Simulation summary

## intermetallic AlAg (R-3m)
revPBE results
ρλ perpendicular to the c-axis: 7.074 10⁻¹⁶ Ω m²
ρλ product along [001]: 12.22 10⁻¹⁶ Ω m²

## tantalum molybdenum selenide (TaMoSe4) (P-6m2)
PBE+D3(BJ) results
ρλ perpendicular to the c-axis: 22.14 10⁻¹⁶ Ω m²
ρλ product along [001]: 243.9 10⁻¹⁶ Ω m²
Poisson's ratio ν_H in the Hill approximation: 0.240

## intermetallic NbW2Mo (P4mm)
GGA-PBEsol results
ρλ perpendicular to the c-axis: 7.995 10⁻¹⁶ Ω m²
ρλ product along [001]: 8.138 10⁻¹⁶ Ω m²

## intermetallic PtCu2Al (R-3m)
GGA-PBEsol results
ρλ perpendicular to the c-axis: 6.967 10⁻¹⁶ Ω m²
ρλ product along [001]: 18.85 10⁻¹⁶ Ω m²

## TiAl3-type Pd3Ta
GGA-PBEsol results
ρλ perpendicular to the c-axis: 13.95 10⁻¹⁶ Ω m²
ρλ product along [001]: 16.86 10⁻¹⁶ Ω m²

## breithauptite (NiSb) (P63/mmc)
GGA-PBE results
ρλ perpendicular to the c-axis: 9.598 10⁻¹⁶ Ω m²
ρλ product along [001]: 10.47 10⁻¹⁶ Ω m²

## NbTiCN (P3m1)
GGA-PBEsol results
ρλ perpendicular to the c-axis: 9.260 10⁻¹⁶ Ω m²
ρλ product along [001]: 12.55 10⁻¹⁶ Ω m²

## intermetallic Co2CuIn (P3m1)
GGA-PBE results
ρλ perpendicular to the c-axis: 9.620 10⁻¹⁶ Ω m²
ρλ product along [001]: 13.52 10⁻¹⁶ Ω m²

## hcp Sc (P63/mmc), at 3 GPa
GGA-PBE results
ρλ perpendicular to the c-axis: 13.53 10⁻¹⁶ Ω m²
ρλ product along [001]: 5.016 10⁻¹⁶ Ω m²

## hexagonal VB2
GGA-PBE results
ρλ perpendicular to the c-axis: 7.785 10⁻¹⁶ Ω m²
ρλ product along [001]: 6.269 10⁻¹⁶ Ω m²

## silver indium telluride (AgInTe2) (R-3m)
GGA-PBEsol results
ρλ perpendicular to the c-axis: 13.29 10⁻¹⁶ Ω m²
ρλ product along [001]: 13.26 10⁻¹⁶ Ω m²

## intermetallic IrCu3 (I4/mmm)
GGA-PBEsol results
ρλ perpendicular to the c-axis: 10.42 10⁻¹⁶ Ω m²
ρλ product along [001]: 21.00 10⁻¹⁶ Ω m²

## tungsten silicide (WSi) (P-6m2)
r2SCAN meta-GGA results
ρλ perpendicular to the c-axis: 22.36 10⁻¹⁶ Ω m²
ρλ product along [001]: 14.38 10⁻¹⁶ Ω m²

## ω-Ti
DFT-LDA results
ρλ perpendicular to the c-axis: 11.40 10⁻¹⁶ Ω m²
ρλ product along [001]: 12.70 10⁻¹⁶ Ω m²
structural energy difference ΔE relative to the hcp phase: -24.21 meV/atom

## Re2Al (I4/mmm)
AM05 results
ρλ perpendicular to the c-axis: 11.13 10⁻¹⁶ Ω m²
ρλ product along [001]: 13.80 10⁻¹⁶ Ω m²

## intermetallic ZrCu (P4/nmm), on the lattice of ZrAg
GGA-PBEsol results
ρλ perpendicular to the c-axis: 10.36 10⁻¹⁶ Ω m²
ρλ product along [001]: 16.64 10⁻¹⁶ Ω m²

## NbHfCN (P3m1), on the lattice of VNbCN
GGA-PBE results
ρλ perpendicular to the c-axis: 25.06 10⁻¹⁶ Ω m²
ρλ product along [001]: 14.15 10⁻¹⁶ Ω m²

## intermetallic AgCuAl2 (P-6m2)
GGA-PBE results
ρλ perpendicular to the c-axis: 12.12 10⁻¹⁶ Ω m²
ρλ product along [001]: 11.88 10⁻¹⁶ Ω m²

## Lu (P63/mmc)
GGA-PBEsol results
ρλ perpendicular to the c-axis: 13.41 10⁻¹⁶ Ω m²
ρλ product along [001]: 5.809 10⁻¹⁶ Ω m²

## titanium nitride (Ti2N) (P-3m1), on the lattice of Ti2O
GGA-PBEsol results
ρλ perpendicular to the c-axis: 8.041 10⁻¹⁶ Ω m²
ρλ product along [001]: 6.901 10⁻¹⁶ Ω m²

## MoP (P-6m2), at 4.5 GPa
GGA-PBE results
ρλ perpendicular to the c-axis: 12.61 10⁻¹⁶ Ω m²
ρλ product along [001]: 8.985 10⁻¹⁶ Ω m²

## intermetallic Pd2CoNi (P-6m2), on the lattice of Fe2CoNi
GGA-PBEsol results
ρλ perpendicular to the c-axis: 4.688 10⁻¹⁶ Ω m²
ρλ product along [001]: 6.055 10⁻¹⁶ Ω m²

## TiWRuCu (P4mm)
GGA-PBE results
ρλ perpendicular to the c-axis: 13.26 10⁻¹⁶ Ω m²
ρλ product along [001]: 39.14 10⁻¹⁶ Ω m²

## InAu2Sb (P-6m2), on the lattice of InCu2Sb
GGA-PBE results
ρλ perpendicular to the c-axis: 12.27 10⁻¹⁶ Ω m²
ρλ product along [001]: 16.32 10⁻¹⁶ Ω m²

## FeMnNi (P3m1)
GGA-PBEsol results
ρλ perpendicular to the c-axis: 4.293 10⁻¹⁶ Ω m²
ρλ product along [001]: 14.86 10⁻¹⁶ Ω m²

## RuIr (P-3m1)
GGA-PBE results
ρλ perpendicular to the c-axis: 5.003 10⁻¹⁶ Ω m²
ρλ product along [001]: 5.863 10⁻¹⁶ Ω m²

## In (I4/mmm), at 3 GPa
GGA-PBE results
ρλ perpendicular to the c-axis: 6.688 10⁻¹⁶ Ω m²
ρλ product along [001]: 7.509 10⁻¹⁶ Ω m²

## TaRuN (P4/nmm)
GGA-PBEsol results
ρλ perpendicular to the c-axis: 6.586 10⁻¹⁶ Ω m²
ρλ product along [001]: 23.75 10⁻¹⁶ Ω m²
Poisson's ratio ν_H in the Hill approximation: 0.280
longitudinal wave velocity of the polycrystalline aggregate: 6.246 km/s
isotropic aggregate V_S: 3.454 km/s
Debye temperature Θ_D from the average sound velocity: 503.4 K

## PtCuAl (P3m1)
GGA-PBEsol results
ρλ perpendicular to the c-axis: 8.403 10⁻¹⁶ Ω m²
ρλ product along [001]: 7.712 10⁻¹⁶ Ω m²
Poisson's ratio ν_H in the Hill approximation: 0.344
longitudinal wave velocity of the polycrystalline aggregate: 4.654 km/s
isotropic aggregate V_S: 2.269 km/s
Debye temperature Θ_D from the average sound velocity: 316.1 K

## WNbS2Se2 (P3m1)
PBE+D3(BJ) results
ρλ perpendicular to the c-axis: 20.56 10⁻¹⁶ Ω m²
ρλ product along [001]: 175.2 10⁻¹⁶ Ω m²
Poisson's ratio ν_H in the Hill approximation: 0.238

## 1T-TiTe2 (P-3m1), on the lattice of ZrTe2
PBE+D3(BJ) results
ρλ perpendicular to the c-axis: 24.28 10⁻¹⁶ Ω m²
ρλ product along [001]: 49.29 10⁻¹⁶ Ω m²

## Mo2AsP (P-6m2), on the lattice of Ta2AsP
GGA-PBEsol results
ρλ perpendicular to the c-axis: 13.54 10⁻¹⁶ Ω m²
ρλ product along [001]: 9.325 10⁻¹⁶ Ω m²